| Crystal | System | Method | Remark | Incorporation energy (negative if favourable) [eV] |
|---|---|---|---|---|
| clean InP(110) | reaction Sb (adatom) + P (top layer) → Sb (top layer) + P (adatom) (incorporation of an adatom), 1.47 nm² cell | rev-vdW-DF2//r2SCAN+rVV10 | not checked against measurements; includes a rearrangement of the surface | 0.33 |